Calculated properties

* VNbTa<sub>2</sub>O<sub>10</sub> (Pm), +3% uniaxial deformation along [100], cell otherwise fixed: MACE-MPA-0 (machine-learned potential) E(ε) − E(0) 5.877 meV per atom, σ<sub>uniaxial</sub> (tensile > 0) 3.928 GPa